First-principles data

With PBEsol ΔSCF on r2SCAN+rVV10 geometries, we obtain for a surface Mo atom (bonded to 10 Mo, and to Si of the adsorbate; level with the adsorbate-free surface's top heavy atom) beside reacted SiMeCl3 (split into CH3Si (on Mo) and 3 × Cl (on Mo)) on clean Mo(110) surface (coverage 0.89 per nm²) (remark: its lab check passed, but had no case like this; other products may be lower) a Mo 3d5/2 binding energy (referenced to the Fermi level, calibrated to one measured line) of 227.59 eV and a XPS chemical shift of Mo 3d5/2 from the substrate component of -0.30 eV.